According to a mean-field microkinetic model on optB88-vdW//rev-vdW-DF2 (worse than guessing on published processes), the thermal Ir ALD process (precursor: (1,5-cyclooctadiene)(ethylcyclopentadienyl)iridium(I), reactant: H₂O, substrate: Ir(100)) (doses: 10 Pa for 2 s then 100 Pa for 10 s, with 5 s purges, cod: 1,5-cyclooctadiene) (remark: this model missed its lab check; the model has no sink for the precursor's carbon, so any that stays limits growth; self-limited growth) has a net number of Ir atoms deposited per unit area per cycle at 300 °C of 1.4 atoms/nm² and a net number of Ir atoms deposited per unit area per cycle at 400 °C of 1.3 atoms/nm².